{"formula": "Rb2CrCl4", "sg": "I4/mmm, #139", "xc": "r2SCAN+U+rVV10", "C11 [GPa]": 44.6, "C12 [GPa]": 13.2, "C13 [GPa]": 14.7, "C33 [GPa]": 52.8, "C44 [GPa]": 4.9, "C66 [GPa]": 12.7}
{"formula": "Na3Y3TcO8", "sg": "R-3m", "xc": "DFT (r2SCAN)", "Bader volume averaged over Na sites [Å³]": 8.4, "Bader volume averaged over Y sites [Å³]": 12.7, "Bader volume averaged over Tc sites [Å³]": 11.3, "Bader volume averaged over O sites [Å³]": 16.8}